Computed values

When tetragonal Hf$_3$GeO$_8$ (I$\bar{4}$2m) is calculated with AMSET without the carriers' screening of phonons (r2SCAN's bands fitted to HSE06's, with spin-orbit coupling), the POP share of the total electron scattering rate at 900 K (pure crystal) is 87 %, the thermoelectric power factor (PF) anisotropy ratio, best/worst axis, with electron doping optimised for the best axis (AMSET, T = 900 K) is 1.4, the peak n-type thermoelectric power factor S²σ at 900 K along the most favorable axis, from AMSET is 4.3 μW/(cm K²), the n-type electrical conductivity from AMSET at a carrier density of 10¹⁹ cm⁻³ and T = 900 K is 1 S/cm and the electron drift mobility μ computed using AMSET at a carrier density of 10¹⁹ cm⁻³ and 900 K is 1 cm²/(V s).
When trigonal ordered Mg$_{0.8}$Cd$_{0.2}$Se (P3m1) is calculated with AMSET without the carriers' screening of phonons (r2SCAN's bands fitted to HSE06's, with spin-orbit coupling), the POP share of the total electron scattering rate at 900 K (pure crystal) is 95 %, the thermoelectric power factor (PF) anisotropy ratio, best/worst axis, with electron doping optimised for the best axis (AMSET, T = 900 K) is 70.6, the peak n-type thermoelectric power factor S²σ at 900 K along the most favorable axis, from AMSET is 2.9 μW/(cm K²), the n-type electrical conductivity from AMSET at a carrier density of 10¹⁹ cm⁻³ and T = 900 K is 32 S/cm and the electron drift mobility μ computed using AMSET at a carrier density of 10¹⁹ cm⁻³ and 900 K is 20 cm²/(V s).
We ran AMSET without the carriers' screening of phonons (r2SCAN's bands fitted to HSE06's, with spin-orbit coupling) on Sr4SeS3 (C2/m) and found that its POP share of the total electron scattering rate at 900 K (pure crystal) is 98 %, its thermoelectric power factor (PF) anisotropy ratio, best/worst axis, with electron doping optimised for the best axis (AMSET, T = 900 K) is 1.5, its peak n-type thermoelectric power factor S²σ at 900 K along the most favorable axis, from AMSET is 11.1 μW/(cm K²), its n-type electrical conductivity from AMSET at a carrier density of 10¹⁹ cm⁻³ and T = 900 K is 13 S/cm and its electron drift mobility μ computed using AMSET at a carrier density of 10¹⁹ cm⁻³ and 900 K is 8 cm²/(V s).
When U2V2O11 (P21/c) is calculated with AMSET without the carriers' screening of phonons (r2SCAN's bands fitted to HSE06's, with spin-orbit coupling), the POP share of the total electron scattering rate at 900 K (pure crystal) is 94 %, the thermoelectric power factor (PF) anisotropy ratio, best/worst axis, with electron doping optimised for the best axis (AMSET, T = 900 K) is 3.3, the peak n-type thermoelectric power factor S²σ at 900 K along the most favorable axis, from AMSET is 1.1 μW/(cm K²), the n-type electrical conductivity from AMSET at a carrier density of 10¹⁹ cm⁻³ and T = 900 K is 0.00 S/cm and the electron drift mobility μ computed using AMSET at a carrier density of 10¹⁹ cm⁻³ and 900 K is 0.0 cm²/(V s).